When In substituting for Mo in Nb2MoCN2 (P-6m2) (1 in 4) is calculated with DFT (r2SCAN), the substitution energy is 3.69 eV. We ran SevenNet-l3i5 (machine-learned potential) on a substitutional Si dopant in rhombohedral antimony (sublattice concentration 1/32) and found that its substitution energy is 0.94 eV. We ran PET-OMat-S (machine-learned potential) on Ge incorporated on the Ga sublattice in In2GaP3 (I-4m2, tetragonal) (-1% biaxial strain in the (001) plane (indexed on the ordered cell), 1 in 5) and found that its substitution energy is 1.05 eV. We ran vdW-DF-C09 on As substituting for Si (next to 1 Si) in Ba5Si3 (P4/ncc) (1 in 12) (remark: doubtful: it includes the strain energy of another functional's geometry) and found that its substitution energy is -1.45 eV. We ran DFT-PBE on Mn substituting for Si in SiGe (P-6m2) (1 in 18) and found that its substitution energy is 1.75 eV. We ran DFT (r2SCAN) on Ti incorporated on the Nb sublattice (site 3 of 5) in Nb5C2N3 (Cm, monoclinic) (sublattice concentration 1/15) and found that its substitution energy is 0.00 eV. We ran MACE-MPA-0 (machine-learned potential) on Zn incorporated on the Ga sublattice in a sheet of gallium selenide (sublattice concentration 1/18) and found that its substitution energy is 0.22 eV. When Sn substituting for Sc in Ge2Sc2Te5 (P-3m1) (1 in 8) is calculated with PET-MAD-S 1.6 (machine-learned potential) (remark: doubtful: it includes the strain energy of another functional's geometry), the substitution energy is 2.78 eV. When N incorporated on the O sublattice in alpha-alumina (R-3c, rhombohedral) (sublattice concentration 1/24) is calculated with DFT-PBE (remark: doubtful: it includes the strain energy of another functional's geometry), the substitution energy is 5.21 eV. When a substitutional Ni dopant in hcp iridium (P63/mmc, hexagonal) (sublattice concentration 1/36) is calculated with DFT-PBEsol, the substitution energy is -0.03 eV. When Si incorporated on the Al sublattice (site 2 of 2) in GaAlO3 (R3, rhombohedral) (sublattice concentration 1/8) is calculated with MACE-MPA-0+D3(BJ) (machine-learned potential), the substitution energy is 1.12 eV. We ran DFT (LDA) on In incorporated on the Sn sublattice in alpha-tin monoxide (P4/nmm, tetragonal) (sublattice concentration 1/16) (remark: doubtful: it includes the strain energy of another functional's geometry) and found that its substitution energy is 0.29 eV. We ran PBE+D3(BJ) on Sc incorporated on the W sublattice in WMoS2Se2 (P-6m2, hexagonal) (sublattice concentration 1/4) and found that its substitution energy is -0.20 eV. We ran DFT (LDA) on Zn incorporated on the Ga sublattice in GaAl3As3Bi (R3m, rhombohedral) (sublattice concentration 1/4) (remark: doubtful: it includes the strain energy of another functional's geometry) and found that its substitution energy is 0.23 eV. When Si incorporated on the N sublattice (site 1 of 2) in YSc2N3 (C2/m, monoclinic) (sublattice concentration 1/15) is calculated with MS2 (remark: doubtful: it includes the strain energy of another functional's geometry), the substitution energy is 6.74 eV. We ran r2SCAN+D3(BJ) on Sb substituting for Se (site 1 of 2) in KNaLi2Se2 (P4mm) (1 in 8) (remark: doubtful: it includes the strain energy of another functional's geometry) and found that its substitution energy is 3.45 eV.